Cu_4/Si(100)-(2×1) with each dimer capped by one NH2 and one H, all NH2 groups lying along one side of the row, putative global minimum, unreacted with the surface by DFT-PBEsol (remark: the same calculation in r2SCAN+rVV10 missed its lab check; an atom lies within the surface; rests on an intact structure that is metastable against reacting with the surface) → energy per atom relative to the bulk metal 1.01 eV, binding energy per atom against free atoms (positive if bound) 3.07 eV, energy to split into adsorbed clusters of 2 and 2 atoms 0.92 eV
cluster of 2 Au atoms on TiN(111) where the next N layer is replaced in full by O, putative global minimum, unreacted with the surface by RPBE (remark: the same calculation in r2SCAN+rVV10 missed its lab check; an idealized termination) → energy per atom relative to the bulk metal 1.29 eV, binding energy per atom against free atoms (positive if bound) 1.17 eV
a 4-atom Cu cluster on a free monolayer of MoS2, with one top S in 16 missing, lowest form found, unreacted with the surface by rev-vdW-DF2 (remark: the same calculation in r2SCAN+rVV10 missed its lab check) → energy per atom relative to the bulk metal 0.95 eV, binding energy per atom against free atoms (positive if bound) 2.65 eV